Within PBEsol, the neutral Pt vacancy (V_Pt) in MnPtCu2 (space group No. 123) (32 atoms per supercell) is found to have a D(E) averaged from about 0.4 eV below to about 0.4 eV above EF of 0.440 states/eV per atom, a spin polarization near the Fermi level of -33.64 %, a total spin moment per cell of 35.83 μ_B and a maximum site-projected spin moment of 3.778 μ_B.